Task: estimate the r²SCAN+rVV10 result for the reaction Si-OH + CH3OH → Si-OCH3 + H2O of one molecule with one Si-OH bond in a-SiO$_2$ (1 OH per 6 Si, Si$_{36}$O$_{75}$H$_6$ supercell) (at one 1.62 Å bond picked for a low product, with the attacked Si bonded to 4 O, and the leaving O to 1 H and 1 Si at an angle of 115° to the bond, before the molecule comes) (remark: the glass is a bond-switching model).
Answer: Bader charge on Si at the site of attack 3.26 e and leaving O Bader charge -1.46 e